Computed values

CaHo2ZrN4 [Fmm2, no. 42] was studied in DFT (r2SCAN) (remark: 4f moments left out), where its net moment equals 0.00 μB per atom.
half-Heusler MnPtBi was studied in DFT (r2SCAN), where its energy of formation equals -0.39 eV per atom.